Crystal; Symmetry; Functional; Nearest-neighbour spacing d(Pt–Pt) [Å]; Nearest-neighbour Ca–Pt distance [Å]; Nearest-neighbour Ca–Ag distance [Å]
Ca5Pt2Ag; I4/mcm; DFT-r2SCAN; 2.83; 2.95; 3.33